Ru(10-10) with its terrace covered by 4.4 F per nm², etch step *RuO + *F → RuOF(g) (the Ru is an adatom, and takes F from the terrace), surface unit cell of 0.92 nm² by transition-state theory on r²SCAN+rVV10 (remark: not checked against measurements; its electronic state is in doubt; r2SCAN+rVV10's magnetism here may be an artefact; the products lie above the transition state; the saddle may be that of another motion) → log10 k for crossing the barrier at 25 °C (k in s⁻¹) 10.3, log10 k for crossing the barrier at 250 °C (k in s⁻¹) 11.4, log10 k for crossing the barrier at 600 °C (k in s⁻¹) 12.0
SnO2 [P42/mnm, no. 136], rutile-type structure, uniaxial tension along [001], other stresses relaxed by r2SCAN → volume change at 15% tensile strain 4.7 %, volume change at 17.5% tensile strain 5.5 %, volume change at 20% tensile strain 6.6 %